DFT results

BFeSi (C2/m); r2SCAN; V/N: 10.0 A^3/atom